Calculated properties

formula	symmetry	functional	result
NiIrSe4	P2/m, monoclinic	r2SCAN+rVV10	interband ε2 (0.5 eV) 42; interband ε2 (0.75 eV) 33; interband ε2 (1 eV) 36; interband ε2 (1.25 eV) 29; interband ε2 (1.5 eV) 23; interband ε2 (2 eV) 19
BaCuAgGe2	I-4m2	r²SCAN	states at the Fermi level per eV per atom of its element (Ba 5d) 0.37; states at the Fermi level per eV per atom of its element (Cu 3d) 0.14; states at the Fermi level per eV per atom of its element (Ag 4d) 0.083; states at the Fermi level per eV per atom of its element (Ge 4s) 0.038; states at the Fermi level per eV per atom of its element (Ge 4p) 0.50
LiU2PuS4	P2/m, monoclinic	r²SCAN	plasma frequency 1.38 eV; rms Fermi velocity 2.07 ×10⁵ m/s; resistivity times mean free path 57.6 ×10⁻¹⁶ Ω m²; lowest plasma frequency 0.61 eV; highest plasma frequency 1.86 eV; resistivity times mean free path along best axis 30.7 ×10⁻¹⁶ Ω m²
Ba2La2Mn4O11	Cmmm, orthorhombic	r2SCAN+U	bulk over shear modulus 1.74; longitudinal sound speed 6.36 km/s; transverse sound speed 3.63 km/s; mean sound speed 4.03 km/s; Debye temperature 511 K; minimum lattice thermal conductivity 1.4 W/(m K)